Calculated properties

## Hf2PtGe2 (C2/m)
r²SCAN results
absorption cross section per unit volume of a small sphere in water from 400 to 700 nm: 11 μm²/μm³
absorption cross section per unit volume of a small sphere in water from 700 to 1350 nm: 4.5 μm²/μm³

## Ba3SrAl8 (R3m)
r²SCAN results
absorption cross section per unit volume of a small sphere in water from 400 to 700 nm: 17 μm²/μm³
absorption cross section per unit volume of a small sphere in water from 700 to 1350 nm: 4.7 μm²/μm³

## La5SnSb4 (I4/m)
r²SCAN+rVV10 results
absorption cross section per unit volume of a small sphere in water from 400 to 700 nm: 13 μm²/μm³
absorption cross section per unit volume of a small sphere in water from 700 to 1350 nm: 8.6 μm²/μm³

## Cr3RuN (Pm-3m)
r²SCAN results
absorption cross section per unit volume of a small sphere in water from 400 to 700 nm: 14 μm²/μm³
absorption cross section per unit volume of a small sphere in water from 700 to 1350 nm: 3.4 μm²/μm³

## Ta4GeB (P4/mcc)
r²SCAN results
absorption cross section per unit volume of a small sphere in water from 400 to 700 nm: 11 μm²/μm³
absorption cross section per unit volume of a small sphere in water from 700 to 1350 nm: 4.5 μm²/μm³

## YbCrMnP2 (I-4m2)
r²SCAN results
absorption cross section per unit volume of a small sphere in water from 400 to 700 nm: 14 μm²/μm³
absorption cross section per unit volume of a small sphere in water from 700 to 1350 nm: 5.5 μm²/μm³

## SrMgPtGa2 (Imm2)
r²SCAN results
absorption cross section per unit volume of a small sphere in water from 400 to 700 nm: 21 μm²/μm³
absorption cross section per unit volume of a small sphere in water from 700 to 1350 nm: 4.9 μm²/μm³

## Ni5GeP2 (Immm)
r²SCAN results
absorption cross section per unit volume of a small sphere in water from 400 to 700 nm: 21 μm²/μm³
absorption cross section per unit volume of a small sphere in water from 700 to 1350 nm: 5.6 μm²/μm³

## Pd2Bi3 (R-3c)
r²SCAN+rVV10 results
absorption cross section per unit volume of a small sphere in water from 400 to 700 nm: 16 μm²/μm³
absorption cross section per unit volume of a small sphere in water from 700 to 1350 nm: 2.5 μm²/μm³

## Cu10Al3 (P63/m)
r²SCAN results
absorption cross section per unit volume of a small sphere in water from 400 to 700 nm: 30 μm²/μm³
absorption cross section per unit volume of a small sphere in water from 700 to 1350 nm: 1.7 μm²/μm³

## Ni5In3Sn2 (Cmcm)
r²SCAN results
absorption cross section per unit volume of a small sphere in water from 400 to 700 nm: 15 μm²/μm³
absorption cross section per unit volume of a small sphere in water from 700 to 1350 nm: 7.1 μm²/μm³

## La2Ni4InSn3 (P-4m2)
r²SCAN results
absorption cross section per unit volume of a small sphere in water from 400 to 700 nm: 21 μm²/μm³
absorption cross section per unit volume of a small sphere in water from 700 to 1350 nm: 8.0 μm²/μm³